Relaxed structures from a DFT study of these cases:
- the reaction Al* + F* + iPrOH(g) → Al(OiPr)* + HF(g) at the added Al atom (originally bonded to 5 F) on α-AlF3(01-12) with one added AlF3 unit
- the reaction Al(OiPr)* + 2 F* → AlF2(OiPr)(g) at the added Al atom (originally bonded to 5 F) on α-AlF3(01-12) with one added AlF3 unit
- the reaction Al* + 3 F* → AlF3(g) at the added Al atom (originally bonded to 5 F) on α-AlF3(01-12) with one added AlF3 unit
- the reaction Al* + 3 F* + iPrOH(g) → AlF2(OiPr)(g) + HF(g) at the added Al atom (originally bonded to 5 F) on α-AlF3(01-12) with one added AlF3 unit
- the etch reaction AlF3(s) + iPrOH(g) → AlF2(OiPr)(g) + HF(g) of bulk AlF3 (R-3c)
- the added Al atom (originally bonded to 5 F) carrying 1 OiPr (the surface has 1 F fewer) on α-AlF3(01-12) with one added AlF3 unit

They can include metastable forms and reference structures, such as a clean host or a free molecule. Learned potentials proposed many of the starting structures, and made any amorphous part.

A slab (Al49C3F146H7O), relaxed in r2SCAN+rVV10 with the first 56 atoms held:
206
Lattice="13.872 0 0 0.5614 13.8607 0 0 0 32.5" pbc="T T F"
F 6.68 0.451 6
F 13.616 0.451 6.001
F 3.353 3.916 6
F 10.285 3.914 6.001
F 6.958 7.379 6.001
F 13.898 7.383 6
F 3.633 10.847 6
F 10.57 10.849 6.001
F 1.965 0.369 7.363
F 8.901 0.369 7.363
F 3.991 1.794 7.396
F 10.927 1.794 7.397
F 5.574 3.834 7.363
F 12.509 3.834 7.362
F 0.663 5.26 7.395
F 7.6 5.259 7.396
F 2.246 7.3 7.363
F 9.181 7.299 7.362
F 4.272 8.725 7.396
F 11.207 8.725 7.395
F 5.854 10.765 7.363
F 12.791 10.765 7.363
F 0.944 12.19 7.396
F 7.88 12.19 7.396
Al 0.153 0.141 7.579
Al 7.089 0.141 7.579
Al 3.762 3.606 7.579
Al 10.697 3.606 7.58
Al 0.434 7.072 7.579
Al 7.37 7.071 7.579
Al 4.042 10.536 7.579
Al 10.978 10.537 7.579
Al 3.605 0.18 7.966
Al 10.541 0.18 7.967
Al 0.277 3.646 7.966
Al 7.214 3.645 7.967
Al 3.886 7.111 7.966
Al 10.822 7.111 7.965
Al 0.559 10.576 7.966
Al 7.494 10.576 7.966
F 6.93 1.913 8.076
F 13.866 1.913 8.076
F 2.002 3.298 8.083
F 8.938 3.297 8.086
F 3.603 5.378 8.076
F 10.539 5.378 8.075
F 5.611 6.763 8.085
F 12.546 6.763 8.082
F 7.211 8.843 8.075
F 14.147 8.843 8.077
F 2.283 10.227 8.084
F 9.219 10.228 8.083
F 3.883 12.308 8.076
F 10.819 12.308 8.077
F 5.891 13.693 8.084
F 12.827 13.693 8.084
F 11.043 3.354 9.429
F 0.813 6.847 9.405
F 7.744 6.804 9.425
F 4.417 10.25 9.418
F 11.349 10.276 9.431
F 8.043 13.734 9.424
F 4.094 3.351 9.466
F 1.081 13.784 9.458
F 3.294 0.617 9.603
F 10.249 0.605 9.623
F 13.876 4.007 9.612
F 6.947 4.064 9.624
F 3.562 7.523 9.614
F 10.497 7.54 9.611
F 14.116 10.947 9.624
F 7.18 10.995 9.618
F 5.476 0.589 10.847
F 4.565 12.382 10.831
F 12.406 0.617 10.937
F 7.648 2.011 10.908
F 4.265 5.461 10.905
F 11.199 5.496 10.895
F 5.722 7.516 10.865
F 12.652 7.593 10.888
F 7.868 8.944 10.897
F 2.403 10.967 10.89
F 9.337 11.002 10.892
F 11.5 12.417 10.895
F 9.073 4.09 10.977
F 0.947 8.935 10.97
Al 7.222 0.275 11.143
F 0.684 2.021 11.1
F 2.124 4.054 11.061
Al 0.531 7.213 11.128
Al 7.468 7.2 11.141
Al 4.154 10.654 11.132
Al 11.092 10.682 11.15
Al 0.283 0.252 11.219
Al 3.901 3.718 11.232
Al 10.814 3.746 11.158
Al 3.76 0.252 11.306
Al 0.377 3.777 11.35
Al 4.006 7.188 11.343
Al 10.94 7.23 11.345
Al 10.69 0.289 11.368
Al 7.356 3.737 11.38
F 13.937 5.542 11.427
Al 0.687 10.664 11.379
Al 7.624 10.674 11.357
F 12.512 3.383 11.537
F 3.511 1.996 11.643
F 10.406 2.05 11.632
F 5.635 3.357 11.573
F 7.083 5.502 11.627
F 2.247 6.861 11.597
F 9.186 6.892 11.612
F 3.767 8.957 11.609
F 10.674 8.989 11.617
F 5.871 10.347 11.618
F 12.801 10.337 11.634
F 7.38 12.438 11.622
F 14.3 12.398 11.57
F 2.584 13.76 11.582
F 9.494 13.805 11.62
F 6.892 0.738 12.89
F 10.673 4.215 12.937
F 14.094 7.486 12.924
F 7.137 7.659 12.881
F 3.843 11.122 12.876
F 10.788 11.156 12.892
F 13.88 0.473 12.969
F 3.808 4.152 12.969
F 4.795 13.737 12.99
F 11.066 0.013 13.089
F 7.698 3.483 13.124
F 0.443 3.945 13.106
F 4.403 6.943 13.055
F 11.315 6.967 13.065
F 1.066 10.428 13.117
F 8.003 10.399 13.084
F 2.194 0.617 14.215
F 4.335 2.029 14.307
F 2.336 7.507 14.35
F 9.054 0.631 14.41
F 11.229 2.173 14.394
F 9.276 7.601 14.385
F 4.507 9.042 14.413
F 11.45 9.098 14.407
F 5.98 11.004 14.435
F 8.133 12.533 14.425
Al 7.316 0.411 14.535
F 2.219 3.342 14.549
F 7.845 5.609 14.476
Al 7.536 7.342 14.531
Al 4.239 10.778 14.523
Al 11.185 10.838 14.545
F 12.933 11.038 14.486
F 13.895 2.137 14.635
Al 10.917 3.89 14.622
F 5.733 4.062 14.647
Al 0.611 7.313 14.6
F 1.268 12.508 14.615
Al 3.908 0.339 14.725
Al 0.437 0.404 14.724
Al 3.972 3.765 14.761
Al 10.841 0.418 14.916
Al 0.53 3.796 14.902
Al 4.1 7.279 14.873
Al 11.024 7.366 14.89
Al 7.753 10.783 14.923
Al 7.49 3.85 14.984
F 0.886 5.587 15.018
Al 0.824 10.784 14.987
F 5.669 0.069 15.129
F 9.291 3.524 15.11
F 12.62 4.148 15.097
F 3.74 5.521 15.053
F 10.682 5.574 15.099
F 5.909 7.005 15.111
F 12.817 7.036 15.096
F 0.513 8.962 15.143
F 2.637 10.457 15.149
F 9.553 10.497 15.114
F 4.131 12.453 15.116
F 12.603 0.085 15.159
F 7.193 2.031 15.199
F 7.42 8.985 15.152
F 11.05 12.478 15.159
F 3.476 0.82 16.375
F 1.06 0.851 16.369
F 10.499 0.894 16.477
O 3.63 3.333 16.52
F 3.77 7.691 16.458
F 10.731 7.768 16.479
F 7.453 11.21 16.503
F 0.961 3.382 16.589
F 7.367 4.261 16.598
F 0.523 11.065 16.596
Al 2.298 2.113 16.974
H 5.105 4.667 17.072
C 4.396 4.025 17.598
H 5.796 2.395 17.748
H 2.929 5.594 17.782
C 5.169 3.004 18.4
C 3.451 4.876 18.414
F 2.191 1.932 18.599
H 4.501 2.363 18.975
H 2.732 4.26 18.956
H 5.832 3.526 19.092
H 4.027 5.444 19.146

A slab (Al49C3F146H7O), relaxed in r2SCAN+rVV10 with the first 56 atoms held:
206
Lattice="13.872 0 0 0.5614 13.8607 0 0 0 32.5" pbc="T T F"
F 6.68 0.451 6
F 13.616 0.451 6.001
F 3.353 3.916 6
F 10.285 3.914 6.001
F 6.958 7.379 6.001
F 13.898 7.383 6
F 3.633 10.847 6
F 10.57 10.849 6.001
F 1.965 0.369 7.363
F 8.901 0.369 7.363
F 3.991 1.794 7.396
F 10.927 1.794 7.397
F 5.574 3.834 7.363
F 12.509 3.834 7.362
F 0.663 5.26 7.395
F 7.6 5.259 7.396
F 2.246 7.3 7.363
F 9.181 7.299 7.362
F 4.272 8.725 7.396
F 11.207 8.725 7.395
F 5.854 10.765 7.363
F 12.791 10.765 7.363
F 0.944 12.19 7.396
F 7.88 12.19 7.396
Al 0.153 0.141 7.579
Al 7.089 0.141 7.579
Al 3.762 3.606 7.579
Al 10.697 3.606 7.58
Al 0.434 7.072 7.579
Al 7.37 7.071 7.579
Al 4.042 10.536 7.579
Al 10.978 10.537 7.579
Al 3.605 0.18 7.966
Al 10.541 0.18 7.967
Al 0.277 3.646 7.966
Al 7.214 3.645 7.967
Al 3.886 7.111 7.966
Al 10.822 7.111 7.965
Al 0.559 10.576 7.966
Al 7.494 10.576 7.966
F 6.93 1.913 8.076
F 13.866 1.913 8.076
F 2.002 3.298 8.083
F 8.938 3.297 8.086
F 3.603 5.378 8.076
F 10.539 5.378 8.075
F 5.611 6.763 8.085
F 12.546 6.763 8.082
F 7.211 8.843 8.075
F 14.147 8.843 8.077
F 2.283 10.227 8.084
F 9.219 10.228 8.083
F 3.883 12.308 8.076
F 10.819 12.308 8.077
F 5.891 13.693 8.084
F 12.827 13.693 8.084
F 11.05 3.351 9.426
F 0.813 6.837 9.406
F 7.743 6.806 9.427
F 4.418 10.248 9.418
F 11.35 10.276 9.431
F 8.044 13.733 9.423
F 4.105 3.346 9.455
F 1.08 13.778 9.459
F 3.291 0.62 9.601
F 10.25 0.603 9.624
F 13.868 4.019 9.614
F 6.938 4.063 9.624
F 3.564 7.526 9.614
F 10.496 7.542 9.611
F 7.183 10.994 9.618
F 14.118 10.958 9.623
F 5.477 0.59 10.842
F 4.565 12.382 10.826
F 12.406 0.615 10.939
F 7.643 2.011 10.905
F 4.268 5.464 10.892
F 11.2 5.497 10.889
F 5.724 7.518 10.872
F 12.653 7.585 10.879
F 0.948 8.938 10.948
F 7.87 8.943 10.899
F 2.406 10.968 10.89
F 9.34 11.001 10.894
F 11.502 12.416 10.895
F 2.128 4.054 11.021
F 9.071 4.086 10.951
Al 7.223 0.275 11.141
F 0.681 2.02 11.07
Al 0.533 7.215 11.124
Al 7.471 7.2 11.144
Al 4.157 10.654 11.132
Al 11.095 10.682 11.149
Al 0.285 0.256 11.221
Al 3.899 3.721 11.209
Al 10.813 3.747 11.151
Al 3.76 0.253 11.298
Al 4.008 7.188 11.345
Al 10.942 7.229 11.343
Al 10.691 0.288 11.368
Al 7.357 3.738 11.378
Al 0.383 3.774 11.354
Al 0.69 10.666 11.376
Al 7.627 10.674 11.357
F 13.951 5.543 11.461
F 3.513 2 11.634
F 10.409 2.051 11.628
F 5.63 3.367 11.579
F 12.511 3.397 11.552
F 7.087 5.503 11.626
F 2.249 6.865 11.596
F 9.189 6.892 11.613
F 3.77 8.957 11.614
F 10.68 8.989 11.618
F 5.873 10.347 11.618
F 12.804 10.338 11.632
F 7.382 12.438 11.62
F 14.305 12.402 11.584
F 2.587 13.764 11.582
F 9.496 13.806 11.619
F 6.899 0.736 12.886
F 3.776 4.169 12.945
F 10.63 4.222 12.919
F 14.09 7.534 12.907
F 7.143 7.656 12.887
F 3.848 11.124 12.876
F 10.793 11.157 12.893
F 13.889 0.505 12.971
F 4.801 13.734 12.979
F 11.067 0.011 13.09
F 7.712 3.487 13.118
F 0.505 3.874 13.102
F 4.404 6.927 13.06
F 11.317 6.969 13.066
F 1.067 10.421 13.114
F 8.004 10.398 13.085
F 2.204 0.624 14.209
F 4.359 2.034 14.271
F 2.346 7.517 14.331
F 9.061 0.629 14.427
F 11.224 2.174 14.38
F 9.279 7.602 14.398
F 4.512 9.041 14.418
F 11.45 9.1 14.418
F 5.984 11.008 14.437
F 8.14 12.532 14.423
Al 7.322 0.41 14.532
F 7.849 5.61 14.487
Al 7.536 7.34 14.539
Al 4.245 10.777 14.522
Al 11.188 10.843 14.547
F 12.937 11.038 14.488
F 2.242 3.321 14.578
Al 10.907 3.893 14.594
F 5.734 4.073 14.598
Al 0.618 7.333 14.574
F 1.275 12.51 14.589
Al 3.92 0.341 14.705
Al 0.451 0.405 14.729
F 13.915 2.134 14.696
Al 3.991 3.768 14.7
Al 10.852 0.422 14.917
Al 0.549 3.803 14.942
F 0.89 5.605 14.929
Al 4.099 7.269 14.88
Al 11.028 7.364 14.89
Al 7.756 10.783 14.922
Al 7.484 3.849 14.99
F 12.625 4.164 14.968
Al 0.832 10.791 14.981
F 5.674 0.065 15.117
F 9.29 3.53 15.12
F 3.736 5.495 15.08
F 10.687 5.573 15.098
F 5.906 7.004 15.114
F 12.828 7.049 15.088
F 2.642 10.461 15.143
F 9.556 10.5 15.113
F 4.134 12.459 15.11
F 12.614 0.08 15.153
F 7.188 2.032 15.181
F 0.525 8.97 15.153
F 7.421 8.985 15.154
F 11.057 12.481 15.166
F 3.505 0.864 16.342
F 1.094 0.814 16.388
F 3.7 3.269 16.421
F 10.533 0.911 16.48
F 3.741 7.687 16.455
F 10.762 7.751 16.489
F 7.462 11.209 16.503
F 7.316 4.243 16.596
F 0.533 11.083 16.589
O 1.014 3.46 16.684
Al 2.308 2.123 16.944
H 12.967 5.479 17.095
H 1.655 6.057 17.355
H 12.412 3.88 17.668
C 0.659 4.21 17.921
C 13.105 4.703 17.851
H 2.685 4.913 18.217
C 1.672 5.31 18.151
F 2.451 1.982 18.572
H 0.74 3.473 18.72
H 12.842 5.145 18.812
H 1.45 5.818 19.09

A slab (Al49C3F146H7O), relaxed in r2SCAN+rVV10 with the first 56 atoms held:
206
Lattice="13.872 0 0 0.5614 13.8607 0 0 0 32.5" pbc="T T F"
F 6.68 0.451 6
F 13.616 0.451 6.001
F 3.353 3.916 6
F 10.285 3.914 6.001
F 6.958 7.379 6.001
F 13.898 7.383 6
F 3.633 10.847 6
F 10.57 10.849 6.001
F 1.965 0.369 7.363
F 8.901 0.369 7.363
F 3.991 1.794 7.396
F 10.927 1.794 7.397
F 5.574 3.834 7.363
F 12.509 3.834 7.362
F 0.663 5.26 7.395
F 7.6 5.259 7.396
F 2.246 7.3 7.363
F 9.181 7.299 7.362
F 4.272 8.725 7.396
F 11.207 8.725 7.395
F 5.854 10.765 7.363
F 12.791 10.765 7.363
F 0.944 12.19 7.396
F 7.88 12.19 7.396
Al 0.153 0.141 7.579
Al 7.089 0.141 7.579
Al 3.762 3.606 7.579
Al 10.697 3.606 7.58
Al 0.434 7.072 7.579
Al 7.37 7.071 7.579
Al 4.042 10.536 7.579
Al 10.978 10.537 7.579
Al 3.605 0.18 7.966
Al 10.541 0.18 7.967
Al 0.277 3.646 7.966
Al 7.214 3.645 7.967
Al 3.886 7.111 7.966
Al 10.822 7.111 7.965
Al 0.559 10.576 7.966
Al 7.494 10.576 7.966
F 6.93 1.913 8.076
F 13.866 1.913 8.076
F 2.002 3.298 8.083
F 8.938 3.297 8.086
F 3.603 5.378 8.076
F 10.539 5.378 8.075
F 5.611 6.763 8.085
F 12.546 6.763 8.082
F 7.211 8.843 8.075
F 14.147 8.843 8.077
F 2.283 10.227 8.084
F 9.219 10.228 8.083
F 3.883 12.308 8.076
F 10.819 12.308 8.077
F 5.891 13.693 8.084
F 12.827 13.693 8.084
F 11.046 3.353 9.428
F 0.812 6.844 9.405
F 7.743 6.805 9.425
F 4.418 10.251 9.417
F 11.348 10.275 9.43
F 8.042 13.735 9.424
F 4.087 3.357 9.479
F 1.084 13.781 9.454
F 3.295 0.619 9.604
F 10.246 0.606 9.622
F 13.886 4.008 9.615
F 6.949 4.065 9.624
F 3.56 7.52 9.614
F 10.495 7.541 9.61
F 14.114 10.948 9.623
F 7.18 10.996 9.618
F 5.476 0.591 10.847
F 4.566 12.386 10.831
F 12.406 0.614 10.926
F 7.651 2.012 10.909
F 4.264 5.459 10.922
F 11.2 5.497 10.885
F 5.72 7.517 10.862
F 12.65 7.591 10.883
F 7.867 8.945 10.895
F 2.401 10.966 10.885
F 9.336 11.002 10.892
F 11.498 12.416 10.889
F 9.075 4.088 10.982
F 0.944 8.933 10.964
Al 7.221 0.277 11.143
F 0.688 2.02 11.094
F 2.13 4.057 11.085
Al 0.528 7.212 11.127
Al 7.466 7.202 11.14
Al 4.153 10.656 11.13
Al 11.091 10.681 11.148
Al 0.284 0.25 11.211
Al 10.82 3.747 11.154
Al 3.76 0.255 11.307
Al 3.905 3.719 11.26
Al 4.004 7.189 11.342
Al 10.938 7.23 11.343
Al 10.69 0.288 11.363
Al 7.356 3.739 11.377
Al 0.384 3.776 11.354
F 13.936 5.54 11.43
Al 0.686 10.661 11.376
Al 7.623 10.676 11.357
F 12.519 3.382 11.536
F 10.412 2.05 11.629
F 5.638 3.353 11.571
F 7.083 5.503 11.624
F 2.244 6.863 11.595
F 9.184 6.892 11.61
F 3.766 8.958 11.607
F 10.673 8.989 11.616
F 5.869 10.348 11.618
F 12.799 10.337 11.632
F 7.379 12.439 11.622
F 14.301 12.396 11.568
F 2.584 13.759 11.581
F 9.494 13.806 11.618
F 3.51 1.995 11.655
F 6.889 0.738 12.891
F 10.688 4.222 12.926
F 14.083 7.486 12.922
F 7.134 7.662 12.879
F 3.84 11.136 12.868
F 10.788 11.156 12.891
F 13.872 0.474 12.957
F 3.837 4.134 13.011
F 4.796 13.754 12.996
F 11.067 0.007 13.08
F 7.674 3.489 13.127
F 0.463 3.942 13.112
F 4.405 6.935 13.051
F 11.313 6.966 13.063
F 1.061 10.418 13.113
F 8 10.401 13.085
F 2.189 0.624 14.212
F 2.33 7.499 14.319
F 9.054 0.629 14.398
F 4.335 2.041 14.37
F 11.25 2.168 14.372
F 9.273 7.597 14.379
F 4.511 9.049 14.36
F 11.444 9.096 14.409
F 5.979 11.008 14.439
F 8.131 12.534 14.427
Al 7.315 0.41 14.535
F 7.834 5.613 14.471
Al 7.533 7.346 14.529
Al 4.238 10.779 14.511
Al 11.183 10.838 14.544
F 12.931 11.031 14.488
F 13.908 2.132 14.623
F 2.232 3.36 14.598
Al 10.931 3.884 14.606
Al 0.608 7.309 14.596
F 1.265 12.498 14.589
Al 3.903 0.34 14.733
Al 0.43 0.393 14.705
F 5.74 4.067 14.744
Al 3.979 3.777 14.845
Al 10.84 0.419 14.904
Al 0.531 3.793 14.909
Al 4.092 7.295 14.854
Al 11.02 7.361 14.887
Al 7.751 10.785 14.924
Al 7.514 3.849 14.984
F 0.883 5.586 15.03
Al 0.826 10.777 14.981
F 5.668 0.071 15.136
F 12.598 0.076 15.143
F 9.307 3.499 15.059
F 12.626 4.146 15.091
F 3.733 5.537 15.072
F 10.682 5.566 15.09
F 5.902 7.02 15.11
F 12.814 7.033 15.095
F 0.517 8.955 15.148
F 2.639 10.451 15.136
F 9.551 10.499 15.113
F 4.126 12.452 15.108
F 7.202 2.031 15.199
F 7.422 8.987 15.153
F 11.048 12.479 15.155
F 1.023 0.815 16.361
F 3.44 0.792 16.383
F 3.74 7.78 16.414
F 10.498 0.909 16.46
F 10.732 7.766 16.476
F 7.455 11.211 16.506
O 3.576 3.32 16.61
F 0.918 3.354 16.601
F 7.498 4.257 16.603
F 0.522 11.06 16.589
Al 2.239 2.07 16.976
H 5.556 5.237 17.091
H 6.087 2.637 17.459
H 3.964 5.825 17.642
C 4.767 5.117 17.831
C 4.259 3.701 17.892
C 5.31 2.665 18.221
H 4.868 1.675 18.341
F 2.121 1.854 18.598
H 3.467 3.653 18.64
H 5.206 5.358 18.8
H 5.79 2.931 19.164

A slab (Al49C3F146H7O), relaxed in r2SCAN+rVV10 with the first 56 atoms held:
206
Lattice="13.872 0 0 0.5614 13.8607 0 0 0 32.5" pbc="T T F"
F 6.68 0.451 6
F 13.616 0.451 6.001
F 3.353 3.916 6
F 10.285 3.914 6.001
F 6.958 7.379 6.001
F 13.898 7.383 6
F 3.633 10.847 6
F 10.57 10.849 6.001
F 1.965 0.369 7.363
F 8.901 0.369 7.363
F 3.991 1.794 7.396
F 10.927 1.794 7.397
F 5.574 3.834 7.363
F 12.509 3.834 7.362
F 0.663 5.26 7.395
F 7.6 5.259 7.396
F 2.246 7.3 7.363
F 9.181 7.299 7.362
F 4.272 8.725 7.396
F 11.207 8.725 7.395
F 5.854 10.765 7.363
F 12.791 10.765 7.363
F 0.944 12.19 7.396
F 7.88 12.19 7.396
Al 0.153 0.141 7.579
Al 7.089 0.141 7.579
Al 3.762 3.606 7.579
Al 10.697 3.606 7.58
Al 0.434 7.072 7.579
Al 7.37 7.071 7.579
Al 4.042 10.536 7.579
Al 10.978 10.537 7.579
Al 3.605 0.18 7.966
Al 10.541 0.18 7.967
Al 0.277 3.646 7.966
Al 7.214 3.645 7.967
Al 3.886 7.111 7.966
Al 10.822 7.111 7.965
Al 0.559 10.576 7.966
Al 7.494 10.576 7.966
F 6.93 1.913 8.076
F 13.866 1.913 8.076
F 2.002 3.298 8.083
F 8.938 3.297 8.086
F 3.603 5.378 8.076
F 10.539 5.378 8.075
F 5.611 6.763 8.085
F 12.546 6.763 8.082
F 7.211 8.843 8.075
F 14.147 8.843 8.077
F 2.283 10.227 8.084
F 9.219 10.228 8.083
F 3.883 12.308 8.076
F 10.819 12.308 8.077
F 5.891 13.693 8.084
F 12.827 13.693 8.084
F 11.046 3.352 9.428
F 0.812 6.844 9.405
F 7.743 6.805 9.425
F 4.418 10.251 9.417
F 11.348 10.275 9.43
F 8.042 13.735 9.424
F 4.087 3.357 9.479
F 1.084 13.781 9.454
F 3.295 0.619 9.604
F 10.246 0.606 9.622
F 13.886 4.008 9.615
F 6.949 4.065 9.624
F 3.56 7.52 9.614
F 10.495 7.541 9.61
F 14.114 10.948 9.623
F 7.18 10.996 9.618
F 5.476 0.591 10.847
F 4.566 12.386 10.831
F 12.406 0.614 10.926
F 7.651 2.012 10.909
F 4.264 5.459 10.922
F 11.199 5.497 10.885
F 5.72 7.517 10.862
F 12.65 7.591 10.883
F 7.867 8.945 10.895
F 2.401 10.966 10.885
F 9.336 11.002 10.892
F 11.498 12.415 10.889
F 9.075 4.088 10.982
F 0.944 8.933 10.964
Al 7.221 0.277 11.143
F 0.688 2.02 11.094
F 2.13 4.057 11.085
Al 0.528 7.212 11.127
Al 7.466 7.202 11.14
Al 4.153 10.656 11.13
Al 11.091 10.681 11.148
Al 0.284 0.25 11.211
Al 10.82 3.747 11.154
Al 3.76 0.255 11.307
Al 3.905 3.719 11.26
Al 4.004 7.189 11.342
Al 10.938 7.23 11.343
Al 10.69 0.288 11.363
Al 7.356 3.739 11.377
Al 0.384 3.776 11.354
F 13.936 5.54 11.43
Al 0.686 10.661 11.376
Al 7.623 10.675 11.357
F 12.519 3.382 11.536
F 10.411 2.05 11.629
F 5.638 3.353 11.571
F 7.083 5.503 11.624
F 2.244 6.863 11.595
F 9.184 6.892 11.61
F 3.766 8.958 11.607
F 10.673 8.989 11.616
F 5.869 10.348 11.618
F 12.799 10.337 11.632
F 7.379 12.439 11.622
F 14.301 12.396 11.568
F 2.584 13.759 11.581
F 9.493 13.806 11.618
F 3.51 1.995 11.655
F 6.889 0.738 12.891
F 10.688 4.222 12.926
F 14.083 7.486 12.922
F 7.133 7.662 12.879
F 3.84 11.136 12.868
F 10.788 11.156 12.891
F 13.871 0.474 12.957
F 3.837 4.134 13.011
F 4.796 13.754 12.996
F 11.066 0.007 13.08
F 7.674 3.489 13.127
F 0.463 3.942 13.112
F 4.405 6.935 13.051
F 11.313 6.966 13.063
F 1.061 10.418 13.113
F 8 10.401 13.085
F 2.189 0.624 14.212
F 2.329 7.499 14.319
F 9.054 0.629 14.398
F 4.335 2.04 14.37
F 11.25 2.168 14.372
F 9.273 7.596 14.378
F 4.511 9.048 14.361
F 11.444 9.095 14.409
F 5.979 11.008 14.439
F 8.131 12.534 14.427
Al 7.314 0.41 14.535
F 7.834 5.612 14.472
Al 7.532 7.346 14.529
Al 4.238 10.779 14.511
Al 11.183 10.837 14.545
F 12.931 11.031 14.489
F 13.908 2.132 14.623
F 2.232 3.36 14.598
Al 10.931 3.884 14.606
Al 0.608 7.309 14.596
F 1.265 12.498 14.589
Al 3.903 0.34 14.733
Al 0.429 0.393 14.705
F 5.74 4.067 14.744
Al 3.979 3.777 14.845
Al 10.84 0.419 14.904
Al 0.531 3.793 14.909
Al 4.092 7.295 14.854
Al 11.02 7.36 14.887
Al 7.751 10.785 14.924
Al 7.514 3.849 14.984
F 0.883 5.586 15.03
Al 0.826 10.777 14.981
F 5.668 0.071 15.136
F 12.598 0.076 15.143
F 9.307 3.499 15.059
F 12.626 4.146 15.091
F 3.733 5.537 15.072
F 10.682 5.566 15.09
F 5.902 7.02 15.11
F 12.813 7.033 15.095
F 0.517 8.955 15.149
F 2.639 10.451 15.136
F 9.55 10.499 15.113
F 4.126 12.452 15.108
F 7.202 2.031 15.199
F 7.422 8.987 15.153
F 11.048 12.479 15.155
F 1.023 0.815 16.361
F 3.44 0.792 16.383
F 3.74 7.78 16.414
F 10.498 0.909 16.46
F 10.73 7.765 16.476
F 7.455 11.211 16.506
O 3.576 3.32 16.61
F 0.918 3.354 16.601
F 7.498 4.257 16.603
F 0.523 11.061 16.59
Al 2.239 2.07 16.976
H 5.556 5.237 17.091
H 6.086 2.634 17.455
H 3.965 5.824 17.643
C 4.768 5.116 17.831
C 4.26 3.7 17.891
C 5.311 2.663 18.219
H 4.869 1.674 18.341
F 2.121 1.854 18.598
H 3.469 3.651 18.64
H 5.207 5.357 18.8
H 5.793 2.931 19.16
